Computed values

Q: What does r2SCAN+U give for ordered Ba0.5Sr0.5FeO3 (P4/mmm)?
A: The resistivity times mean free path along worst axis is 31.2 ×10⁻¹⁶ Ω m² and the spin polarisation of current is 100 %.

Task: estimate the r²SCAN result for Ca2RhPt3Si4 (P-4m2).
Answer: resistivity times mean free path along worst axis 98.6 ×10⁻¹⁶ Ω m²

Q: What does r2SCAN+U give for Cu2PtO5 (C2/c)?
A: The resistivity times mean free path along worst axis is 543 ×10⁻¹⁶ Ω m².

Q: What does r²SCAN give for LiEuAs (Pnma)?
A: The resistivity times mean free path along worst axis is 219 ×10⁻¹⁶ Ω m² and the spin polarisation of current is 100 %.

Task: estimate the r2SCAN+rVV10 result for CaLa2ZrAs4 (P2/m).
Answer: resistivity times mean free path along worst axis 101 ×10⁻¹⁶ Ω m²

Q: What does r²SCAN give for Y3RuAu2 (P4/mmm)?
A: The resistivity times mean free path along worst axis is 13.4 ×10⁻¹⁶ Ω m².

Q: What does r²SCAN give for Ti3Au2In3 (P-62m)?
A: The resistivity times mean free path along worst axis is 22.9 ×10⁻¹⁶ Ω m² and the spin polarisation of current is -24 %.

Q: What does r²SCAN give for PdCuAg (C2/m)?
A: The resistivity times mean free path along worst axis is 11.0 ×10⁻¹⁶ Ω m².